Calculated properties

| Crystal | Symmetry | Case | Functional | Remark | Result |
|---|---|---|---|---|---|
| monoclinic AgVF$_6$ (100) surface | C2/m | 7.8 Å thick | MS1 | doubtful: it includes the strain energy of another functional's geometry | surface energy per unit area 0.1 J/m2 |
| trigonal CoAu$_2$In$_2$ | P3m1 | - | HSEsol | - | DOS near E$_F$ (about ±0.4 eV) 0.234 states/eV per atom; electron spin polarization in an energy window around E$_F$ -21.78 %; maximum atom-resolved spin moment 2.025 μB |
| cubic FeCo$_2$Ga | Fm$\bar{3}$m | Al$_{\mathrm{Fe}}$, 1 out of 8 | PBEsol+DMFT | - | largest local d moment surviving at long times in the paramagnet 2.595 μB; max. instantaneous d moment 2.798 μB |
| hexagonal Sc$_4$InGeC$_2$ (11$\bar{2}$0) surface | P$\bar{6}$m2 | 6.6 Å thick | PBEsol | - | work function 2.7 eV |